Simulation summary

DFT-PBEsol predicts that In2Al3As5 [I-4m2] has a bulk modulus K of 65 GPa.
DFT-PBEsol gives tetragonal TaCuAg$_2$Te$_4$ [P$\bar{4}$2m] (at a pressure of 1.5 GPa) a computed band gap of 1.00 eV.
r2SCAN+D3(BJ)-ATM gives orthorhombic AgYSSe [Cmm2] an electron effective mass of 0.39 m_e.
DFT-PBEsol predicts that ScWN3 [R3c] has a lowest Γ-point phonon frequency excluding acoustic modes (imaginary reported as negative) of 165.4 cm^-1, an average high-frequency dielectric constant of 13.80 and an orientationally averaged refractive index in the long-wavelength limit of 3.714.
DFT (LDA) gives LuBiO4 [C2/c] (remark: doubtful: it includes the strain energy of another functional's geometry) a ΔH$_f$ of -2.37 eV/atom.
DFT (r2SCAN) gives orthorhombic SrB$_2$Se$_4$ [Cccm] (remark: without LO-TO splitting) a highest Γ-point phonon frequency of 719 cm^-1.
DFT (r2SCAN) gives hexagonal Zr$_3$Lu [P$\bar{6}$m2] (remark: doubtful) a c-axis Drude plasma frequency of 1.985 eV and a (ρλ)_c of 37.03 10⁻¹⁶ Ω m².
GLLB-SC gives monoclinic C$_6$N$_4$ [P2$_1$/c] (at a pressure of 2 GPa) a computed smallest valence-to-conduction band gap at the same k-point of 2.939 eV.
PET-OMat-S (machine-learned potential) gives tetragonal V$_2$Sr$_3$O$_6$ [I4/mmm] a lowest Γ-point phonon frequency excluding acoustic modes (imaginary reported as negative) of 88.43 cm^-1.
hybrid DFT (HSE06) predicts that rhombohedral AuRb$_2$Br [R3m] has a crystallographic density D$_x$ of 4.242 g cm⁻³, an avg. NN distance r$_{NN}$ of 3.518 Å, a lattice parameter along the a axis of 4.855 Å, a lattice constant c of 25.76 Å and an average distance from the Br site to its 6 nearest neighbors of 3.511 Å.
AM05 predicts that orthorhombic ZrSc$_3$N$_4$ [Cmmm] has a computed band gap of 0.00 eV.
r2SCAN+D4 gives orthorhombic Al$_2$Ca$_2$Se$_5$ [Ima2] (remark: doubtful) an average high-frequency dielectric constant of 6.114 and an orientationally averaged refractive index in the long-wavelength limit of 2.473.
DFT (r2SCAN) predicts that Zr4Pd4Li3Ag [Imm2] has a crystallographic density D$_x$ of 7.313 g cm⁻³, an avg. NN distance r$_{NN}$ of 2.731 Å, a lattice parameter along the a axis of 4.901 Å, a cell length b of 9.809 Å, a lattice constant c of 8.685 Å and an Ag–neighbour distance averaged over the 10 closest atoms of 2.900 Å.
DFT (r2SCAN) predicts that Ba2Lu2O5 [P4/mmm] (+3% biaxial strain in the (001) plane) has a relative change in the (001) interplanar spacing of -2.357 %.
PBEsol+DMFT gives orthorhombic Cu$_2$CaC$_2$ [Fddd] a largest persistent d-electron local moment in the paramagnet of 0.012 Bohr magnetons, a largest instantaneous d-electron local moment of 0.617 Bohr magnetons and a quasiparticle mass renormalization of 1.014.
DFT-PBEsol predicts that rhombohedral IrPbF$_6$ [R$\bar{3}$] (remark: without LO-TO splitting) has a highest Γ-point phonon frequency of 593 cm^-1.